Computed values

We ran hybrid DFT (HSE06) on In8As7Sb (P-4m2) (+1.2% biaxial strain in the (001) plane) and found that its volume is 30 Å³/atom.